Crystal  System  Functional  Remark  Energy of adsorption on the initially bare film, per H2O (negative when energetically favoured) [eV]
self-supporting (101)-cut sheet of orthorhombic HfO2 (polar space group Pmn2_1, No. 31) made up of 6 layers of cations  indices based on a 3.4 × 5.1 × 3.8 Å cell, 2 H2O uptake on each face per 26 Å² cell, faces named relative to the as-cut polar direction  PBEsol on r2SCAN+rVV10 geometries  the same calculation in r2SCAN+rVV10 missed its lab check; the film left that phase as it relaxed, and what it became depends on the search; rough, as the bare film leaves this phase  -1.327